## amorphous In-Ga-Zn oxide (In:Ga:Zn = 3:2:1), O atom (bonded to 3 In; 2.60 Å from the defect) at interstitial H (charge +1; as a hydroxyl; nearest metals Zn at 2.3 Å, In at 2.4 Å, In at 2.6 Å, In at 2.7 Å and In at 3.5 Å)
DFT (r2SCAN) results
remark: such values missed their lab check; a learned potential made the glass
¹⁷O quadrupolar coupling constant C_Q: 6.12 MHz
EFG asymmetry parameter η: 0.45

## amorphous phase of In-Ga-Zn-O with 1:1:2 cation stoichiometry, O atom (bonded to 1 In and 3 Zn; 3.63 Å from the defect) at an O vacancy (charge 0; the missing O was bonded to 1 In, 1 Ga and 2 Zn; nearest metals Zn at 1.8 Å, In at 1.9 Å, Zn at 1.9 Å, Ga at 2.5 Å and Zn at 3.4 Å)
LAK on r2SCAN geometries results
remark: such values missed their lab check; a learned potential made the glass
¹⁷O quadrupolar coupling constant C_Q: 3.64 MHz